First-principles data

GGA-PBEsol gives the (0001) surface of Ru6Pt (R-3m, no. 166) (film 15.4 angstroms in thickness) an E_vac − E_F of 5.2 eV.